DFT results

GaAlBNAs2 (Cm) / PET-MAD-S 1.6 (machine-learned potential) (remark: doubtful: the cell and its end members may not have kept one structure) / energy of mixing from GaB2NAs2 and GaAl2NAs2 in the P3m1 structure 101.1 meV/atom